When a neutral Hf-on-Zr antisite (site 3 of 3) in HfZr3NbN5 [I4mm] (50-atom cell) is calculated with PBEsol (remark: doubtful: the cells may differ in a second way, such as a distortion that only some of them made, so their differences needn't come from the stated change), the density of states within about 0.4 eV of the Fermi level is 0.318 states/eV per atom.
We ran HSE06 on a neutral copper vacancy defect (site 2 of 3) in NiCu$_5$Al$_6$ [#65] (calculated in a cell of 36 atoms) and found that its density of states within about 0.4 eV of the Fermi level is 0.162 states/eV per atom.